DFT results

GeBiSb₃Te₇ [P3m1, no. 156] was studied in rev-vdW-DF2, where its lattice constant a equals 4.325 Å, its lattice constant c equals 23.75 Å, its density equals 6.649 g/cm³, its mean distance to the nearest neighbour equals 3.043 Å, its shortest distance from Sb to its first shell of neighbours equals 3.026 Å and its longest distance from Sb to its first shell of neighbours equals 3.197 Å.
Within GGA-PBE, In₆PAs₃Sb₂ [P3m1, no. 156] is found to have a lattice constant a of 4.064 Å, a lattice constant c of 21.05 Å, a density of 6.551 g/cm³, a mean distance to the nearest neighbour of 2.862 Å, a shortest distance from Sb to its first shell of neighbours of 3.108 Å and a longest distance from Sb to its first shell of neighbours of 3.143 Å.